DFT-HSE06 predicts that the point defect Si_As (site 2 of 2) in In6PAs2Sb3 (P3m1, no. 156) (substitution level 1/6) has a calculated highest occupied to lowest unoccupied eigenvalue gap of 0.000 eV. r2SCAN+D3(BJ) predicts that Cu7Al6(10-11) surface (R-3m, no. 166) (4.1 Å thick) has a mean density of states in a window of roughly ±0.2 eV centred on EF of 0.448 states/eV per atom. SevenNet-l3i5 (machine-learned potential) predicts that ZrTi2TaN (P4/mmm, no. 123) (remark: doubtful: the cell and its end members may not have kept one structure) has an E_mix (ref. Ti3TaN and Zr3TaN, both Pm-3m) of -4.257 meV atom⁻¹. GAM predicts that CoAg2Cu3 (P-3m1, no. 164) has a magnetic moment of 0.28 μ_B/atom. mBEEF gives In3Ga2As2Sb3 (R3m, no. 160) a calculated highest occupied to lowest unoccupied eigenvalue gap of 0.000 eV. DFT-PBEsol gives a neutral Cs interstitial in Cs2Te3 (Immm) (35-atom cell, Cs-rich) a defect formation enthalpy ΔHf of 0.47 eV. DFT-HSE06 predicts that a neutral O vacancy (site 2 of 5) in PbBAsO5 (P31) (24-atom cell) has a calculated widest band gap in the vicinity of the Fermi level of 4.097 eV and a calculated highest occupied to lowest unoccupied eigenvalue gap of 4.097 eV. DFT-PBEsol predicts that Ti8PdSi2Sb4 (C2) (remark: doubtful: it relaxed to a cell whose proportions differ from the given one's by over 8%) has a mean density of states in a window of roughly ±0.4 eV centred on EF of 0.894 states/eV per atom. DFT-HSE06 predicts that the neutral point defect V_S (site 3 of 3) in Pb4SnS5 (C2/m, no. 12) (30-site supercell, all Δμ = 0 relative to the elemental phases) (remark: doubtful: it includes the strain energy of another functional's geometry) has a defect formation enthalpy ΔHf of 2.22 eV. PET-MAD-S 1.6 (machine-learned potential) predicts that Mg2CdHg2Te5 (C222, no. 21) has an arithmetic mean of the Voigt and Reuss shear moduli of 10.68 GPa, a Young's modulus E in the Hill approximation of 29.28 GPa, a highest Gamma-point phonon wavenumber of the calculated cell of 274.5 cm-1, an E_mix (ref. Mg2Cd3Te5 and Mg2Hg3Te5, both I-4m2) of 0.698 meV atom⁻¹, an isotropic Poisson ratio (VRH) of 0.370 and a polycrystalline P-wave velocity of 3.005 km s⁻¹. revTPSS gives the point defect Pb_Bi (site 2 of 2) in SrBi2HfO6 (R3, no. 146) (substitution level 1/6) (remark: doubtful: the moment doesn't fit the electron count, so bands are partly filled on this k-mesh) a net spin magnetic moment per cell of 0.894 μB and a highest spin magnetic moment among all atomic sites of 0.136 μB. HLE16 gives the neutral point defect V_Si (site 1 of 2) in Sn2Si3C2Ge3 (C2, no. 5) (periodic cell with 30 atoms) a calculated highest occupied to lowest unoccupied eigenvalue gap of 0.000 eV. vdW-DF3-opt2 predicts that the neutral point defect V_In (site 3 of 8) in In8P4As3Sb (Cm, no. 8) (periodic cell with 32 atoms) has a calculated highest occupied to lowest unoccupied eigenvalue gap of 0.000 eV. DFT-PBEsol gives the neutral point defect La_Hg in LaHg2Tl (Fm-3m, no. 225) (periodic cell with 32 atoms) a mean density of states in a window of roughly ±0.4 eV centred on EF of 0.523 states/eV per atom. r2SCAN+rVV10 gives the point defect Sb_W (site 1 of 3) in W3MoS5Te3 (P3m1, no. 156) (substitution level 1/9) a substitution energy of 4.49 eV. HISS+SOC predicts that the (100) surface of Cs2RuO2Cl4 (I4/mmm) (7.2 Å film) has a valence band maximum below the vacuum level of 8.32 eV. optB88-vdW predicts that V4GaC3 (P6_3/mmc, no. 194) (remark: doubtful: it includes the strain energy of another functional's geometry) has an E_form of -0.60 eV/atom. DFT-HSE06 gives Ru substituting for Y in YB6 (Pm-3m) (1 in 8) a mean density of states in a window of roughly ±0.4 eV centred on EF of 0.086 states/eV per atom. BEEF-vdW predicts that the neutral point defect Hf_Pd in MgHf3Pd4 (P4/mmm, no. 123) (32-site supercell, all Δμ = 0 relative to the elemental phases) (remark: doubtful: it includes the strain energy of another functional's geometry) has a defect formation enthalpy ΔHf of 2.24 eV. DFT-r2SCAN predicts that MnFeHfSi2 (I-4m2, no. 119) has a mean density of states in a window of roughly ±0.2 eV centred on EF of 0.434 states/eV per atom, an electron spin polarization in an energy window around EF of -16.47 % and a highest spin magnetic moment among all atomic sites of 2.565 μB. DFT-PBEsol predicts that a vanadium dopant on an In site in D022 Pd3In (substitution level 1/8) (remark: doubtful) has a net spin magnetic moment per cell of 1.126 μB. DFT-r2SCAN gives Mg2La2Bi2O (I4/mmm) an a-axis length of 4.574 angstrom, a unit-cell edge length c of 16.41 angstrom, a ρ_calc of 7.357 g/cm³, a nearest-neighbor distance averaged over all atoms of 2.635 angstrom and a mean nearest-neighbour (NN) distance of bismuth for a coordination number of 9 of 3.222 angstrom. DFT-r2SCAN gives HfRuSi(010) surface (Pnma, no. 62) (6.1 Å thick) a nearest-neighbor distance averaged over all atoms of 2.474 angstrom, a slab thickness between the outermost nuclei of 4.293 angstrom and a shortest interatomic distance d_min of 2.355 angstrom. r2SCAN+D3(BJ) predicts that P substituting for O (site 1 of 6) in Y4Zr3O12 (P-1) (1 in 24) (remark: doubtful: it includes the strain energy of another functional's geometry) has a substitution energy of 7.11 eV. SOGGA11 gives a neutral Ga interstitial in In7GaTe8 (C2) (32-atom cell, from the pure elements) (remark: doubtful: it includes the strain energy of another functional's geometry) a defect formation enthalpy ΔHf of 1.22 eV. DFT-HSE06 gives NaTaN2(110) surface (I-42d, no. 122) (15.0 Å thick) an electron affinity χ of 2.45 eV. MACE-MPA-0 (machine-learned potential) predicts that V8Ru (I4/mmm, no. 139) has a K0 of 214 GPa. DFT-PBEsol gives Sc substituting for Sn in NiAs-type SnCu (P63/mmc) (1 in 16) a mean density of states in a window of roughly ±0.4 eV centred on EF of 0.357 states/eV per atom. r2SCAN+D3(BJ) gives the point defect Bi_Sn (next to 6 Se) in Sn2Ge2S3Se5 (P3m1, no. 156) (substitution level 1/6) an a-axis length of 3.662 angstrom, a unit-cell edge length c of 24.33 angstrom, an average distance from the dopant site to its 6 nearest neighbors of 2.796 angstrom and a change in average atomic volume of 1.067 %. r2SCAN+SOC gives the point defect Ca_Cu in PtCu3 (Pm-3m, no. 221) (substitution level 1/24) a mean density of states in a window of roughly ±0.4 eV centred on EF of 0.371 states/eV per atom. DFT-PBEsol predicts that a (001)-oriented film of BaIr4In6 (slab thickness of about 10 Å, indexed in the ordered cell, In atoms nearest the surface replaced with Al) has a WF of 3.89 eV. DFT-PBEsol predicts that the point defect Ge_Ga in NaGaTe2 (I-42d, no. 122) (substitution level 1/8) has a substitution energy of 1.35 eV.